First-principles data

tungsten silicide, [1-11] step on the (110) surface, C11b type, unreconstructed surface, single-layer step by PBEsol (remark: the same calculation in r2SCAN+rVV10 missed its lab check) => line energy of an isolated step (extrapolated from terraces 5.9 to 13.7 Å wide) 99.7 meV/Å